{"formula": "LuRhGe", "sg": "Pnma", "xc": "r2SCAN+rVV10", "ρ [g cm⁻³]": 11.03, "energy relative to competing phases [meV atom⁻¹]": -40, "E_coh per atom [eV per atom]": 5.88, "density of states at the Fermi energy [per eV per atom]": 0.34}
{"formula": "Ce2Zn", "sg": "I4/mmm", "xc": "r2SCAN", "ρ [g cm⁻³]": 6.86, "energy relative to competing phases [meV atom⁻¹]": 48, "E_coh per atom [eV per atom]": 3.27, "density of states at the Fermi energy [per eV per atom]": 1.45}
{"formula": "orthorhombic Y2NiGaSi5", "sg": "#38", "xc": "r2SCAN", "ρ [g cm⁻³]": 4.59, "energy relative to competing phases [meV atom⁻¹]": 136, "E_coh per atom [eV per atom]": 4.84, "density of states at the Fermi energy [per eV per atom]": 0.37}
{"formula": "trigonal Ni2V4O9", "sg": "#165", "xc": "r2SCAN", "ρ [g cm⁻³]": 5.32, "energy relative to competing phases [meV atom⁻¹]": 20, "E_coh per atom [eV per atom]": 5.84}
{"formula": "orthorhombic SnMoO4", "sg": "#65", "xc": "r2SCAN", "ρ [g cm⁻³]": 6.51, "energy relative to competing phases [meV atom⁻¹]": 96, "E_coh per atom [eV per atom]": 5.24, "density of states at the Fermi energy [per eV per atom]": 0.24}
{"formula": "cubic La3TlO", "sg": "#221", "xc": "r2SCAN+rVV10", "ρ [g cm⁻³]": 8.17, "energy relative to competing phases [meV atom⁻¹]": -59, "E_coh per atom [eV per atom]": 5.13, "density of states at the Fermi energy [per eV per atom]": 0.57}
{"formula": "α-CdP2", "xc": "r2SCAN+rVV10", "ρ [g cm⁻³]": 4.19, "energy relative to competing phases [meV atom⁻¹]": -29, "E_coh per atom [eV per atom]": 2.99, "measured": "density = 4.19 g/cm³ (α, single crystal, directly measured density)"}
{"formula": "zinc-blende ZnS", "sg": "#216", "xc": "r2SCAN+rVV10", "ρ [g cm⁻³]": 4.18, "energy relative to competing phases [meV atom⁻¹]": -571, "E_coh per atom [eV per atom]": 3.35, "measured": "density = 4080 kg/m³, or 4.08 g/cm³ (polycrystal, standard CVD), cohesive energy = 609 kJ/mol (zinc blende)"}
{"formula": "monoclinic NbAs2", "sg": "#12", "xc": "r2SCAN", "ρ [g cm⁻³]": 7.38, "energy relative to competing phases [meV atom⁻¹]": -80, "E_coh per atom [eV per atom]": 4.67, "density of states at the Fermi energy [per eV per atom]": 0.07, "measured": "density = 7.41 g/cm³ (monoclinic)"}
{"formula": "trigonal Rb2WF6", "sg": "#164", "xc": "r2SCAN", "ρ [g cm⁻³]": 5.20, "energy relative to competing phases [meV atom⁻¹]": 30, "E_coh per atom [eV per atom]": 4.54}
{"formula": "tetragonal Gd2ReO5", "sg": "#85", "xc": "r2SCAN", "ρ [g cm⁻³]": 9.18, "energy relative to competing phases [meV atom⁻¹]": -14, "E_coh per atom [eV per atom]": 6.74}
{"formula": "monoclinic Ba2MgCl6", "sg": "#14", "xc": "r2SCAN+rVV10", "ρ [g cm⁻³]": 3.44, "energy relative to competing phases [meV atom⁻¹]": 6, "E_coh per atom [eV per atom]": 4.33}
{"formula": "rhombohedral NiRh3Cd2", "sg": "#166", "xc": "r2SCAN", "ρ [g cm⁻³]": 10.58, "energy relative to competing phases [meV atom⁻¹]": 115, "density of states at the Fermi energy [per eV per atom]": 0.62}
{"formula": "Ti4TaMo", "sg": "C2/m", "xc": "r2SCAN", "ρ [g cm⁻³]": 7.69, "energy relative to competing phases [meV atom⁻¹]": 46, "E_coh per atom [eV per atom]": 5.41, "density of states at the Fermi energy [per eV per atom]": 1.19}
{"formula": "cubic ordered InSb0.125As0.875", "sg": "#216", "xc": "r2SCAN", "ρ [g cm⁻³]": 5.54, "energy relative to competing phases [meV atom⁻¹]": 13, "E_coh per atom [eV per atom]": 2.97, "density of states at the Fermi energy [per eV per atom]": 0.00}
{"formula": "monoclinic ordered Sn0.5Ge0.5O2", "sg": "#14", "xc": "r2SCAN", "ρ [g cm⁻³]": 6.65, "energy relative to competing phases [meV atom⁻¹]": 35, "E_coh per atom [eV per atom]": 4.89}
{"formula": "Ca7Sn16ReO32", "sg": "Cm", "xc": "r2SCAN", "ρ [g cm⁻³]": 5.63, "energy relative to competing phases [meV atom⁻¹]": 161, "E_coh per atom [eV per atom]": 4.90}
{"formula": "B2 AuCd", "sg": "Pm-3m", "xc": "PBEsol", "ρ [g cm⁻³]": 14.07, "energy relative to competing phases [meV atom⁻¹]": 9, "density of states at the Fermi energy [per eV per atom]": 0.25, "measured": "AuCd (trigonal, P31m): density = 14.02 g/cm³ (298 K, X-ray density, X-ray diffraction)"}
{"formula": "monoclinic ZnBeGe2N4", "sg": "#7", "xc": "r2SCAN", "ρ [g cm⁻³]": 5.56, "energy relative to competing phases [meV atom⁻¹]": 22, "E_coh per atom [eV per atom]": 4.53}
{"formula": "trigonal LaSiBr", "sg": "#164", "xc": "r2SCAN+D4", "ρ [g cm⁻³]": 4.90, "energy relative to competing phases [meV atom⁻¹]": -7, "density of states at the Fermi energy [per eV per atom]": 0.28}
{"formula": "CdAs2", "sg": "P21/c", "xc": "r2SCAN+rVV10", "ρ [g cm⁻³]": 5.37, "energy relative to competing phases [meV atom⁻¹]": 24, "E_coh per atom [eV per atom]": 2.59, "measured": "CdAs2 (tetragonal, I4122): density = 5.8 g/cm³"}
{"formula": "Zr2InN MAX phase", "xc": "r2SCAN", "ρ [g cm⁻³]": 7.40, "E_coh per atom [eV per atom]": 5.87, "density of states at the Fermi energy [per eV per atom]": 0.404, "measured": "density = 7.53 g/cm³ (theoretical density from lattice parameters)"}
{"formula": "orthorhombic NaAgGe", "sg": "#44", "xc": "r2SCAN", "ρ [g cm⁻³]": 5.48, "energy relative to competing phases [meV atom⁻¹]": 30, "E_coh per atom [eV per atom]": 2.72, "density of states at the Fermi energy [per eV per atom]": 0.25}
{"formula": "triclinic Mg3CrV16O36", "sg": "#1", "xc": "r2SCAN+U", "ρ [g cm⁻³]": 3.87, "energy relative to competing phases [meV atom⁻¹]": 79}
{"formula": "monoclinic CeRuGa2", "sg": "#11", "xc": "r2SCAN", "ρ [g cm⁻³]": 8.57, "energy relative to competing phases [meV atom⁻¹]": -15, "E_coh per atom [eV per atom]": 4.65, "density of states at the Fermi energy [per eV per atom]": 0.55}
{"formula": "orthorhombic InAsTe3", "sg": "#36", "xc": "rev-vdW-DF2", "ρ [g cm⁻³]": 6.29, "energy relative to competing phases [meV atom⁻¹]": 13}
{"formula": "monoclinic ordered Sr1.25Ca0.75Si", "sg": "#6", "xc": "r2SCAN", "ρ [g cm⁻³]": 2.99, "energy relative to competing phases [meV atom⁻¹]": 4, "E_coh per atom [eV per atom]": 3.35}
{"formula": "Gd3SbO3", "sg": "C2/m", "xc": "r2SCAN", "ρ [g cm⁻³]": 7.89, "energy relative to competing phases [meV atom⁻¹]": 13, "E_coh per atom [eV per atom]": 6.34}
{"formula": "monoclinic Y2ZrO5", "sg": "#14", "xc": "r2SCAN", "ρ [g cm⁻³]": 5.40, "energy relative to competing phases [meV atom⁻¹]": 53, "E_coh per atom [eV per atom]": 7.31}
{"formula": "monoclinic ZnBe2Te3", "sg": "#9", "xc": "optB86b-vdW", "ρ [g cm⁻³]": 5.29, "energy relative to competing phases [meV atom⁻¹]": 9}
{"formula": "monoclinic Ca3Al2P4", "sg": "#15", "xc": "r2SCAN", "ρ [g cm⁻³]": 2.47, "energy relative to competing phases [meV atom⁻¹]": -35, "E_coh per atom [eV per atom]": 4.19, "measured": "density = 2.474 g/cm³ (monoclinic, 200 K, calculated from X-ray cell)"}
{"formula": "rhombohedral Rb2LiGaF6", "sg": "#166", "xc": "r2SCAN+rVV10", "ρ [g cm⁻³]": 4.40, "energy relative to competing phases [meV atom⁻¹]": -21, "E_coh per atom [eV per atom]": 4.31}